DFT results

CsPb2PdBr8 [P-1, triclinic] was studied in r²SCAN+rVV10, where its hole mass 9° off [01−1] equals 5.8 mₑ, its hole mass 18° off [011] equals 7.7 mₑ and its m* of holes at 13° from the normal to (100) equals 13 mₑ.
Within DFT (r2SCAN), MgSn [C2/m, monoclinic] is found to have a reflectivity (450 nm) of 74 %, a reflectivity (550 nm) of 66 %, a reflectivity (633 nm) of 65 % and a reflectivity (650 nm) of 65 %.
Na3CeU2N6 [C2/m, monoclinic] was studied in DFT (r2SCAN), where its mean atomic volume equals 15 Å³/atom.
Within DFT (r2SCAN), Mo2CuAl5 [P4/mmm, tetragonal] is found to have an average atomic basin volume of molybdenum from Bader analysis of 25.8 Å³, an average atomic basin volume of copper from Bader analysis of 14.1 Å³ and an average atomic basin volume of aluminum from Bader analysis of 10.0 Å³.
Within DFT (r2SCAN), Nb4Sn2CN [P-3m1] is found to have a real part ε1 of the complex permittivity for 633 nm light of -5.3 and an ε″(633 nm) of 17.
Within DFT (r2SCAN), Pd2Pt6In [C2/m, monoclinic] is found to have a per-atom electron population of the occupied In(5p) states of 2.1 and an EF-referenced center of mass of the occupied In 5p partial DOS of -4.68 eV.
Within r²SCAN with spin–orbit coupling, K3TlCe2Se6 [C2/m, monoclinic] is found to have a valence-band spin splitting of 0.00 meV, a VB spin-splitting coefficient α of 0.00 eV Å, a magnitude of the conduction-band spin splitting of 0.00 meV and a conduction-band spin-splitting coefficient α of 0.00 eV Å.
CsNaMgO2 [C2/c, monoclinic] was studied in DFT (r2SCAN), where its conduction-band density-of-states effective mass equals 0.35 mₑ, its NC (300 K) equals 5.3e+18 cm^-3, its energy separation between the two lowest conduction bands equals 1.15 eV, its mh equals 4.6 mₑ, its effective hole mass for density of states calculations equals 9.3 mₑ and its Nv at room temperature equals 7.2e+20 cm^-3.
Within r²SCAN+rVV10, C13H17Cl2N5O2Pt [P-1, triclinic] is found to have a per-atom electron population of the occupied N(2p) states of 3.3, a band center ε_2p − E_VBM of occupied N states of -6.78 eV, a per-atom electron population of the occupied H(1s) states of 0.6, a band center ε_1s − E_VBM of occupied H states of -6.56 eV, a per-atom electron population of the occupied Cl(3p) states of 5.6 and a band center ε_3p − E_VBM of occupied Cl states of -2.11 eV.
Within r²SCAN+rVV10, Na4CP2O7·2H2O [P-4, tetragonal] is found to have a K/G of 1.91, a longitudinal wave speed cL of 5.51 km/s, a speed of sound (transverse waves) of 3.06 km/s, a Debye-averaged speed of sound of 3.41 km/s, a θD of 454 K and a κL,min of 1.3 W/(m K).
PbSnBr4 [C2/m, monoclinic] was studied in r²SCAN+rVV10 shifted to the HSE06 gap, where its refractive index at 589 nm normal to the bc plane equals 2.33, its refractive index at 589 nm for light polarized along c equals 2.42 and its refractive index for 589 nm light polarised parallel to the b-axis equals 2.42.
CuAu8Ge2 [C2/m, monoclinic] was studied in DFT (r2SCAN), where its unscreened plasma energy of the conduction electrons equals 5.54 eV, its minimum principal-axis bare plasma energy ħω_p,min equals 5.19 eV, its −ε1/ε2 at 633 nm equals 0.67, its solar absorptance at zero transmittance equals 29 %, its T_vis of a 10 nm film equals 24 % and its hyperbolic bandwidth equals 0.00 eV.
TaNb2Ga2 [P4/mbm, tetragonal] was studied in DFT (r2SCAN), where its average net Bader charge per Ta atom equals 0.46 e, its average net Bader charge per Nb atom equals 0.76 e and its average net Bader charge per Ga atom equals -0.99 e.
Sc6Ni5Ag [Cmmm, orthorhombic] was studied in DFT (r2SCAN), where its real part ε1 of the complex permittivity for 633 nm light equals -0.33 and its ε″(633 nm) equals 7.1.
Sr3YPd8 [R3m, rhombohedral] was studied in DFT (r2SCAN), where its colour parameter L* equals 79, its a* coordinate in CIELAB color space equals 2, its b* equals 7 and its C* equals 7.
Na2HgPb [F-43m, cubic] was studied in DFT (r2SCAN), where its average net Bader charge per Na atom equals 0.79 e, its average net Bader charge per Hg atom equals -0.85 e and its average net Bader charge per Pb atom equals -0.73 e.